Computed values

Compound & Space group & Method & Remark & ΔE relative to the Pc configuration [meV atom⁻¹] \\
\hline
Zn₃MgO₄ & Cc & rSCAN & doubtful: it includes the strain energy of another functional's geometry & 0.156 \\